With LDA, we obtain for Hg2SnSiAs4 (I-4) (remark: without LO-TO splitting) a highest Γ-point phonon frequency of 365 cm-1.